When a surface Si atom (bonded to O, Si and Ge, and to O of the adsorbate; 1.4 Å below the adsorbate-free surface's top heavy atom) beside reacted RuO4 (split into O2Ru (on Ge and Si), O (on Si) and O (on Ge and Si)) on Si0.5Ge0.5(100) with every Si–Ge dimer saturated by OH (on Si) and H (on Ge), adjacent dimers in a row oppositely oriented (surface concentration Γ = 0.82 nm⁻²) is calculated with PBEsol ΔSCF on r2SCAN+rVV10 geometries (remark: its lab check passed, but had no case like this; one random arrangement of the alloy; other products may be lower), the EB(Si 2p3/2) (adsorbate-free surface E_vac = 0, calibrated to one experimental line) is 104.85 eV and the Si 2p3/2 CLS relative to the substrate component is 1.09 eV.

When a Si atom (in C8H21N2Si; bonded to H and 2 N, and to O of the surface) of reacted SiH2(NEt2)2 (split into C8H21N2Si (on O) and H (on Mo)) on (110) surface of molybdenum with a 2×1 superstructure of oxygen in threefold hollows at half-monolayer coverage (surface concentration Γ = 0.55 nm⁻²) is calculated with RPBE ΔSCF on r2SCAN+rVV10 geometries (remark: its lab check passed, but had no case like this; other products may be lower), the EB(Si 2p3/2) (EF = 0, calibrated to one experimental line) is 101.23 eV.

We ran PBEsol ΔSCF on r2SCAN+rVV10 geometries on a Si atom (in Cl5Si2; bonded to 2 Cl and Si, and to S of the surface) of the adsorbed product of the step S-H* + Si2Cl6 → S-Si(SiCl3)Cl2* + HCl (SiCl3 = trichlorosilyl) on zinc-blende ZnS(110) surface with one H2S for every top-layer Zn, a third of them dissociated into SH and H (surface concentration Γ = 0.82 nm⁻²) (remark: its lab check passed, but had no case like this; the surface is metastable, as it has a lower form; the product may have lower forms) and found that its EB(Si 2p3/2) (adsorbate-free surface E_vac = 0, calibrated to one experimental line) is 106.83 eV.

When a Si atom (bonded to 4 O, and to O of the surface) of intact adsorbed Si(OEt)4 on bare monoclinic-phase HfO2 (001) substrate (surface concentration Γ = 0.95 nm⁻²) is calculated with PBEsol ΔSCF on r2SCAN+rVV10 geometries (remark: its lab check passed, but had no case like this; the surface is metastable, as it has a lower form; partly dissociated, with a bond stretched by over 18%; at best metastable, as a reacted form is lower), the EB(Si 2p3/2) (adsorbate-free surface E_vac = 0, calibrated to one experimental line) is 107.86 eV.